When MgS (P42/mnm) is calculated with r²SCAN, the magnitude of CQ(S) is 1.44 MHz and the highest S NQR frequency is 0.724 MHz.

We ran r2SCAN+rVV10 on GaVSe3 (P21/m) and found that its magnitude of CQ(V) is 4.92 MHz and its highest V NQR frequency is 1.05 MHz.